First-principles data

hexagonal Ca2LaGa6 (P6/mmm)
functional: HSEsol
computed electronic band gap: 0.00 eV